Computed values

crystal; case; theory; remark; log10 of the rate constant of crossing the barrier in s⁻¹ (from the adsorbed state, 25 °C); log10 of the rate constant of crossing the barrier in s⁻¹ (from the adsorbed state, 250 °C); log10 of the rate constant of crossing the barrier in s⁻¹ (from the adsorbed state, 600 °C)
SiO₂(101) surface in the α-cristobalite phase with a silanol number of 4.9 OH/nm² (single silanols); etch step (*O)3Si(CH3) + HF(g) + H2O(g) → (*O)3SiF + CH4(g) + H2O(g) (HF replacing CH3, with H2O as the proton's relay), computational cell spanning 1.63 nm² in the surface plane; transition-state theory on r2SCAN+rVV10; "this method missed its lab check on barriers; a higher saddle may lie on the way; a lower path may exist; other bonds change too"; -22.6; -8.0; -0.2